First-principles data

RbCO (I4/mmm)
functional: HSE06
computed band gap E_g: 3.51 eV

TlBaI₃ (R3̄)
functional: r2SCAN+rVV10
computed band gap E_g: 3.48 eV